Calculations on brownmillerite Sr2In2O5 (Ima2) (+1.6% uniaxial strain along [100]) with TPSS yield an electron effective mass of 0.29 m_e.
With GLLB-SC, we obtain for monoclinic Si2GeN4 (P2_1/m, no. 11) (ε_[100] = +2%, uniaxial) an electron effective mass of 0.41 m_e.
Calculations on trigonal LaBiSc2O6 (P3m1, no. 156) (at 7.5 gigapascals) with DFT (PBE) yield an electron effective mass of 0.75 m_e.
With BLYP, we obtain for orthorhombic Cs2MnSnTe4 (Fddd, no. 70) (uniaxial ε_[010] = +3.6%, ε_⊥ = 0) an electron effective mass of 0.33 m_e.
With DFT (PBEsol), we obtain for rhombohedral SrMgOS (R3m, no. 160) (at 4 gigapascals) an electron effective mass of 0.31 m_e.
With PBE+D3(BJ), we obtain for rhombohedral Na2CdSe2O6 (R-3m, no. 166) (remark: doubtful) an electron effective mass of 2.90 m_e.
Calculations on rhombohedral In2Al2BN5 (R3m, no. 160) with vdW-DF-cx yield an electron effective mass of 0.16 m_e.
Calculations on cubic Zn4Te3Se (P-43m, no. 215) with DFT (PBEsol) yield an electron effective mass of 0.09 m_e.
Calculations on monoclinic PbHg3Se2Te2 (Cm, no. 8) with DFT (PBEsol) (remark: doubtful: the gap is so narrow that the bands may be inverted) yield an electron effective mass of 0.12 m_e.
Calculations on orthorhombic SnGe2N4 (Imma, no. 74) (biaxial ε_∥ = -2%, (001) plane) with DFT (PBEsol) yield an electron effective mass of 0.18 m_e.
Calculations on monoclinic Sc5AlIn2N8 (P2, no. 3) with mBJ (remark: doubtful) yield an electron effective mass of 0.58 m_e.
With PBEsol+D3(BJ), we obtain for a two-dimensional structure of BiSb3Te6 (biaxially strained in plane by +1%) an electron effective mass of 0.09 m_e.
Calculations on trigonal SbGaN2 (P3m1, no. 156) with rSCAN (remark: doubtful: the gap is so narrow that the bands may be inverted) yield an electron effective mass of 0.76 m_e.
Calculations on monoclinic LaSbO3 (P2_1/m, no. 11) with DFT-LDA yield an electron effective mass of 2.46 m_e.
With DFT-LDA, we obtain for tetragonal Rb2CaH2Cl2 (P4/mmm, no. 123) (cell parameters taken from K2CaH2Cl2) an electron effective mass of 0.79 m_e.
Calculations on TiZrO4 (Pmmn) with DFT-LDA (remark: doubtful) yield an electron effective mass of 0.87 m_e.
With GLLB-SC, we obtain for hexagonal bismuth(III) bromide (P6_322, no. 182) (biaxial ε_∥ = -1.5%, (0001) plane) (remark: doubtful: the result may have an error that comes from the set-up or the analysis) an electron effective mass of 0.64 m_e.
Calculations on InAl3O6 (Cm) (+0.5% biaxial strain in the (001) plane) with PBE+D3(BJ) yield an electron effective mass of 0.34 m_e.
With rev-vdW-DF2, we obtain for alpha-beryllium dichloride (ε_[001] = +3%, uniaxial) an electron effective mass of 0.43 m_e.
With DFT-LDA, we obtain for orthorhombic WMo3Te8 (Pmm2, no. 25) (+1.6% biaxial strain in (010), no Poisson relaxation) (remark: doubtful) an electron effective mass of 0.56 m_e.
Calculations on trigonal ScBN2 (P3m1, no. 156) with vdW-DF (remark: doubtful) yield an electron effective mass of 0.96 m_e.
Calculations on orthorhombic SnZr3O8 (Amm2, no. 38) (cell parameters taken from CeZr3O8) with DFT (PBEsol) yield an electron effective mass of 0.62 m_e.
With DFT (PBE), we obtain for monoclinic SnGe6SeTe6 (Cm, no. 8) (ε_[100] = +1.5%, uniaxial) an electron effective mass of 0.26 m_e.
With LAK, we obtain for tetragonal PbGeO2 (P4mm, no. 99) an electron effective mass of 0.31 m_e.